{"formula": "Ti6Pd5Sn", "sg": "Immm", "xc": "DFT (r2SCAN)", "largest spin moment within a sphere [μB]": 0.71, "best other order less best altermagnet [meV per magnetic atom]": -19}
{"formula": "BaTiS3", "sg": "P21/m", "xc": "r²SCAN+rVV10", "mean Bader charge (Ba) [e]": 1.53, "mean Bader charge (Ti) [e]": 1.80, "mean Bader charge (S) [e]": -1.11}
{"formula": "Tl4U3PuSe8", "sg": "R-3m", "xc": "r²SCAN+rVV10", "formation energy [eV per atom]": -1.25}
{"formula": "orthorhombic La₂CoRhGe₄", "sg": "Amm2, #38", "xc": "DFT (r2SCAN)", "remark": "metallic, and in good metals electrons carry most of the heat", "bulk over shear modulus": 2.02, "longitudinal sound speed [km/s]": 4.59, "transverse sound speed [km/s]": 2.51, "mean sound speed [km/s]": 2.80, "Debye temperature [K]": 307, "minimum lattice thermal conductivity [W/(m K)]": 0.73}
{"formula": "Ru2MnGe", "sg": "P4/mmm", "xc": "DFT (r2SCAN)", "reflectance (450 nm) [%]": 50, "reflectance (550 nm) [%]": 50, "reflectance (633 nm) [%]": 51, "reflectance (650 nm) [%]": 52}
{"formula": "monoclinic KCuPuSe₂S", "sg": "P2₁/m, #11", "xc": "hybrid DFT (HSE06)", "calculated band gap [eV]": 0.00}
{"formula": "orthorhombic Mg₂Pd₈Bi", "sg": "Immm, #71", "xc": "DFT (r2SCAN)", "field gradient Vzz (Mg) [×10²¹ V/m²]": -0.38, "field gradient's asymmetry (Mg)": 0.14, "quadrupole coupling size (Mg) [MHz]": 1.81, "highest NQR line (Mg) [MHz]": 0.540, "field gradient Vzz (Bi) [×10²¹ V/m²]": 22.9, "field gradient's asymmetry (Bi)": 0.56}
{"formula": "tetragonal Hf₄CoCu", "sg": "P4/mmm, #123", "xc": "DFT (r2SCAN)", "reflectance (450 nm) [%]": 52, "reflectance (550 nm) [%]": 53, "reflectance (633 nm) [%]": 53, "reflectance (650 nm) [%]": 53}